Computed values

otherwise H-covered Si(111), band of the Si-Si stretch of SiH bonded to two Cl and Si (mixed with the motion of the slab's own bonds; symmetric Si-Cl stretch of Cl bonded to Si; one mode per cell) at the reacting site after the step SiHCl3(g) → SiHCl2* + Cl* (at two neighbouring top atoms (bare Si and bare Si)), 1.2 nm² cell by rev-vdW-DF2 (remark: the product may have lower forms) → avg. bond length (stretching bonds) 2.359 Å
Mo3Al in Pm-3n, #223, W incorporated on the Al sublattice (W_{Al}) by RPBE on r2SCAN geometries (remark: not checked against measurements) → dissolution energy of W with elemental bulk W and Al as reference states 1.65 eV
amorphous oxide with a metal composition of In:Ga:Zn = 3:2:1, O atom (bonded to 2 In, 1 Ga and 1 Zn at 1.90 to 2.28 Å) (the lower in coupling of 2 such), quenched structure 5, no defects by HSE06 on r2SCAN geometries (remark: such values missed their lab check; a learned potential made the glass) → C_Q(¹⁷O) -3.09 MHz
zinc-blende CdTe in F-43m, Ag on Cd's site next to P on Te's site, charge +2, Cs symmetry, local vibrational mode: the highest of 4, mainly a stretch of Ag-P by HSE06 at r2SCAN's lattice (remark: the structure may be metastable in r2SCAN) → harmonic wavenumber for a supercell of 64 lattice sites with single-k-point sampling 321 1/cm
dissociation of adsorbed Si2H6 into adsorbed SiH3SiH2 and H on F-precovered Rh(111) (11.9 F atoms per nm²), surface cell area 1.01 nm² by r2SCAN+rVV10//rev-vdW-DF2 (remark: the same calculation in rev-vdW-DF2 missed its lab check on clean surfaces' barriers; an adsorbed state may be short-lived; it may split as it lands; the saddle has no imaginary mode on a rigid slab; the slab's lower magnetic state isn't used; a reactant or product has no intact minimum) → intrinsic activation energy of the surface step, from the adsorbed reactant 0.14 eV
Br-substituted 2H-MoS2 (P63/mmc, 1% of S replaced, N_Br = 3.7×10²⁰ cm⁻³), bulk van der Waals crystal, ordered neutral dopants, lattice fixed at undoped-host r2SCAN+rVV10 values, m (Cs) site, without spin-orbit coupling by TASK on r2SCAN+rVV10 geometries (remark: not checked against measurements; another form is close in energy, and other methods may prefer it) → computed second-lowest majority-spin impurity band in the forbidden gap, mean energy relative to the valence band edge 1.16 eV, computed onset of the second-lowest majority-spin impurity band in the band gap above the VBM 1.11 eV, computed top of the second-lowest majority-spin impurity band in the gap above the valence band edge 1.22 eV, filling of the second-lowest majority-spin dopant-induced band in the gap 0.0 %, second-lowest majority-spin in-gap impurity-band weight on Br 5 %, contribution from atoms neighbouring the Br impurity to the second-lowest-lying majority-spin defect band in the gap 46 %
H2 adsorbed on Si-terminated PtSi(011) (axes b < a < c) precovered with 5.1 CH3 per nm², surface cell area 1.58 nm² by rev-vdW-DF2 (remark: this method missed its lab check on clean surfaces) → ΔE_ads (negative for stable adsorption) -0.05 eV
ScAl in Pm-3m, free-standing 0.49 nm thick (111) film, 5 atomic layers, both faces Al-terminated, 300 K, current along [10-1] by RPBE on rescaled r2SCAN geometries (remark: not checked against measurements; partly reconstructed from the ideal cut; functionals differ widely on its moments) → ballistic conductance per unit width 3.52 G₀/nm, area-specific ballistic conductance G_bal/A 0.554 ×10¹⁵ S/m², ballistic conductance per unit area normalised by its bulk value 1.43, conductivity relative to bulk at the same constant relaxation time 0.862